Computed values

Compound, Space group, Functional, Remark, Enthalpy of mixing ΔH_mix from the P6/mmm end members VSn and TaSn [meV per atom]
TaV5Sn6, Immm, GAM, doubtful: it includes the strain energy of another functional's geometry, 15.88